DFT results

An isolated [2-1-10] wire in vacuum, 0.8 nm in diameter, of hexagonal ruthenium metal (P63/mmc) (10 atoms per repeat) was studied in PBEsol on rescaled r2SCAN geometries (remark: not checked against measurements), where its energy per atom relative to the bulk crystal at 0 K equals 1.498 eV per atom and its excess energy per unit nominal surface area at 0 K equals 3.58 J/m^2.